Task: estimate the r²SCAN+rVV10//rev-vdW-DF2 result for the dissociation of adsorbed SiH(CH3)3 into adsorbed Si(CH3)3 and H on Si-precovered Ru(0001) (11.8 Si atoms per nm²) (1.02 nm² cell) (remark: the same calculation in rev-vdW-DF2 missed its lab check on clean surfaces' barriers; the surface itself rearranges; counts from the reactant's rearranged layer).
Answer: energy of the transition state relative to the gas-phase reactant -0.27 eV

Task: estimate the optB88-vdW//rev-vdW-DF2 result for the dissociation of adsorbed MoO2Br2 into adsorbed MoOBr2 and O on H-precovered Mo(110) (5.3 H atoms per nm²) (1.12 nm² cell) (remark: the same calculation in rev-vdW-DF2 missed its lab check on clean surfaces' barriers; the barrier may be too high, as the path starts above the reactants' lowest state).
Answer: energy of the transition state relative to the gas-phase reactant -4.66 eV and energy of the transition state less that on the clean surface, both relative to the gas 0.36 eV

Task: estimate the RPBE//rev-vdW-DF2 result for the reaction Rh(C2H4)2(Cp)* → Rh(C2H4)(Cp)* + C2H4* on Rh(111) precovered with 1.9 (Cp) per nm² (1.57 nm² cell) (remark: any barrier to entering the layer is left out; only an estimate, as no saddle converged).
Answer: energy of the transition state relative to the gas-phase reactant 1.91 eV